First-principles data

calcium indium oxide (CaIn2O4) (Fd-3m, cubic) | ensemble Monte Carlo (on r2SCAN's valleys corrected by HSE06) | electron drift mobility in the field direction from Monte Carlo simulation 250 cm²/Vs | ensemble-averaged electron energy at a field strength of 300 kV/cm 0.199 eV | transient electron drift velocity averaged over the initial 50 nm at 300 kV/cm 1.83 10⁷ cm/s | electron drift velocity at 300 kV/cm 1.95 10⁷ cm/s
CuAu-I AlAs2Ga, bands: hse06, direction: fastest, kelvin: 300, field: 100, length: 50 | ensemble Monte Carlo (on r2SCAN's valleys corrected by HSE06) | electron drift mobility in the field direction from Monte Carlo simulation 1700 cm²/Vs
Ag2O4SiZn (Pc, monoclinic), bands: hse06, direction: fastest, kelvin: 300, field: 100, length: 50, deformation: 2.3 | ensemble Monte Carlo (on r2SCAN's valleys corrected by HSE06, with an input set by hand) (remark: with an input chosen by hand) | electron drift mobility in the field direction from Monte Carlo simulation 100 cm²/Vs
CaSe2Zn (Pmn21, orthorhombic) | ensemble Monte Carlo (on r2SCAN's valleys corrected by HSE06) | electron drift mobility in the field direction from Monte Carlo simulation 87 cm²/Vs | ensemble-averaged electron energy at a field strength of 100 kV/cm 0.078 eV | transient electron drift velocity averaged over the initial 50 nm at 100 kV/cm 0.72 10⁷ cm/s | electron drift velocity at 100 kV/cm 0.76 10⁷ cm/s
kesterite BeCu2S4Sn, bands: hse06, direction: fastest, kelvin: 300, field: 100, length: 50, height: 0.65 | ensemble Monte Carlo (on r2SCAN's valleys corrected by HSE06, with an input set by hand) (remark: with an input chosen by hand) | electron drift mobility in the field direction from Monte Carlo simulation 690 cm²/Vs
AsGePZn (Cc, monoclinic), bands: hse06, direction: fastest, kelvin: 300, field: 100, length: 50, height: 0.225 | ensemble Monte Carlo (on r2SCAN's valleys corrected by HSE06, with an input set by hand) (remark: with an input chosen by hand) | electron drift mobility in the field direction from Monte Carlo simulation 2200 cm²/Vs
Ga2GeS (I-42d, tetragonal), bands: hse06, direction: fastest, kelvin: 300, field: 100, length: 50, height: 0.19 | ensemble Monte Carlo (on r2SCAN's valleys corrected by HSE06, with an input set by hand) (remark: with an input chosen by hand) | electron drift mobility in the field direction from Monte Carlo simulation 3300 cm²/Vs
P2PdRb2 (Cmcm, orthorhombic) | ensemble Monte Carlo (on r2SCAN's valleys corrected by HSE06) (remark: with couplings borrowed from higher states) | electron drift mobility in the field direction from Monte Carlo simulation 11 cm²/Vs | ensemble-averaged electron energy at a field strength of 100 kV/cm 0.043 eV | transient electron drift velocity averaged over the initial 50 nm at 100 kV/cm 0.11 10⁷ cm/s | electron drift velocity at 100 kV/cm 0.11 10⁷ cm/s